Calculated properties

amorphous In-Ga oxide (In:Ga = 2:1), In atom (bonded to 6 O; to 5 O without the defect; 3.45 Å from the defect) at an O vacancy with one H 2.8 Å away (charge -1; as H on metal; the missing O was bonded to 2 In and 2 Ga; the metals nearest to the vacant site are In at 1.8 Å, Ga at 1.9 Å, In at 2.2 Å, Ga at 2.5 Å and Ga at 3.6 Å); LAK on r2SCAN geometries (remark: such values missed their lab check, which had only other elements; a learned potential made the glass; metals trap two of the electrons, and in HSE06 such forms are almost never as stable as charge +1; includes a lasting rearrangement of the glass); ¹¹⁵In NQCC (C_Q) -204 MHz